Simulation summary

Compound; Space group; Case; Theory; Remark; Formation energy [eV]
Cu2Ag; No. 139; neutral point defect Va_Cu, Cu-rich environment, 27 atoms per supercell; OFR2; doubtful: it includes the strain energy of another functional's geometry; 0.83
RbKMg2Bi2; P4mm; neutral K-on-Rb antisite, 24-atom cell, from the pure elements; LDA; doubtful: it includes the strain energy of another functional's geometry; 0.05